Calculated properties

r2SCAN+rVV10 run on vitreous InGaZnO4, reaction Ga-O + H2O → Ga-OH + H-O of one molecule with one Ga-O bond, at one 1.87 Å bond picked as typical, with the attacked Ga bonded to 5 O, and the leaving O to 1 Ga, 2 Zn and 1 In at angles of 103°, 106° and 131° to the bond, before the molecule comes (remark: a learned potential made the glass) finished: Bader effective charge of the Ga being attacked = 1.92 e, net Bader charge on the departing O = -1.30 e